At the rVV10 level, a Mg dopant on an In site in InGaSe3 (P2_1/m) (site fraction 1/8) shows a cell length a of 6.938 Å, a b-axis lattice constant of 3.949 Å, a unit-cell edge length c of 10.61 Å, an average bond length at the dopant site (5 nearest neighbors) of 2.708 Å and a relative variation of the volume per atom of -1.417 %.
According to r²SCAN, a Se dopant on a P site in ZnSnPSb (Cc) (site fraction 1/8) has a cell length a of 8.499 Å, a b-axis lattice constant of 8.515 Å, a unit-cell edge length c of 7.381 Å, an average bond length at the dopant site (4 nearest neighbors) of 2.648 Å and a relative variation of the volume per atom of 1.766 %.
According to r²SCAN, a Cd dopant on an Ag site (3-fold site) in Ag4TeO4S (P2_13) (site fraction 1/16) has a cell length a of 8.782 Å, an average bond length at the dopant site (3 nearest neighbors) of 2.279 Å and a relative variation of the volume per atom of 1.440 %.
According to PBEsol, a Sn dopant on a Mg site in Sr2MgZn (R3m) (site fraction 1/7) has a cell length a of 4.716 Å, a unit-cell edge length c of 22.77 Å, an average bond length at the dopant site (3 nearest neighbors) of 2.734 Å and a relative variation of the volume per atom of -0.316 %.
According to PBEsol, Co substituting for Ge in A15 Mo3Ge (Pm-3n) (1 in 8) has a cell length a of 4.898 Å, an average bond length at the dopant site (12 nearest neighbors) of 2.706 Å and a relative variation of the volume per atom of -0.590 %.
According to r²SCAN, I substituting for Te (site 5 of 6) in Cd3Zn5Te8 (Pmm2) (1 in 16) has a cell length a of 4.446 Å, a b-axis lattice constant of 9.016 Å, a unit-cell edge length c of 12.58 Å, an average bond length at the dopant site (4 nearest neighbors) of 2.959 Å and a relative variation of the volume per atom of 1.657 %.
According to r²SCAN, Ni substituting for Rh in Ca2Rh3P (R-3m) (1 in 12) has a cell length a of 5.467 Å, a unit-cell edge length c of 11.55 Å, an average bond length at the dopant site (12 nearest neighbors) of 2.814 Å and a relative variation of the volume per atom of -0.844 %.
According to r²SCAN, ScNiNO (Pmmm) has a cell length a of 3.102 Å, a b-axis lattice constant of 3.104 Å and a unit-cell edge length c of 4.241 Å.
At the HSE06 level, a Pd dopant on a Ni site in Rb2Co2NiS4 (Fmmm) (site fraction 1/4) shows a cell length a of 5.878 Å, a b-axis lattice constant of 10.04 Å, a unit-cell edge length c of 14.16 Å, an average bond length at the dopant site (4 nearest neighbors) of 2.330 Å and a relative variation of the volume per atom of 1.047 %.
According to r²SCAN, a Si dopant on a P site (site 3 of 3) in In6P5As (P-4m2) (site fraction 1/10) has a cell length a of 4.193 Å, a unit-cell edge length c of 17.99 Å, an average bond length at the dopant site (4 nearest neighbors) of 2.576 Å and a relative variation of the volume per atom of 0.641 %.
According to r²SCAN, Sn5Ge7Si4 (P3m1) has a cell length a of 4.160 Å and a unit-cell edge length c of 27.45 Å.
At the r²SCAN level, Mg6Y2Zr (P6/mmm) shows a cell length a of 8.891 Å, a unit-cell edge length c of 3.257 Å, a crystallographic density Dx of 3.089 g/cm³, an average nearest-neighbour interatomic distance of 3.013 Å and a smallest interatomic separation of 2.891 Å.
At the r²SCAN level, a B dopant on a C site (2-fold site) in K3CuC4N4 (R3c) (site fraction 1/8) shows a cell length a of 9.957 Å, a unit-cell edge length c of 16.48 Å, a ⟨dNN⟩ at the dopant site of 1.278 Å and a relative variation of the volume per atom of 3.079 %.
At the r²SCAN level, Pd5Ni7 (C2/m) shows a cell length a of 13.34 Å, a b-axis lattice constant of 2.652 Å, a unit-cell edge length c of 9.711 Å, a crystallographic density Dx of 10.32 g/cm³, an average nearest-neighbour interatomic distance of 2.528 Å and an angle between the a and c axes of the conventional cell of 118.0 °.
According to PBEsol, Cu4O3 (I4_1/amd) has a cell length a of 5.814 Å and a unit-cell edge length c of 9.722 Å. Measurements on it find a = 5.84, c = 9.93 Å (paramelaconite, tetragonal).
At the r²SCAN level, a La dopant on an Y site in YGe2TaO8 (I-4m2) (site fraction 1/4) shows a cell length a of 6.825 Å, a unit-cell edge length c of 6.230 Å, an average bond length at the dopant site (8 nearest neighbors) of 2.411 Å and a relative variation of the volume per atom of 1.613 %.